crystal & symmetry & case & method & remark & ΔE$_{sub}$ [eV] \\
\hline
La$_{2}$Pd$_{2}$Pb & P4/mbm & Sn-for-Pb substitution, 1-in-6 replacement & PBEsol & - & -0.39 \\
triclinic CaGe$_{2}$O$_{5}$ & - & Zn-for-Ge substitution (site 3 of 3), 1-in-8 replacement & r2SCAN+D3(BJ) & doubtful: it includes the strain energy of another functional's geometry & 4.72 \\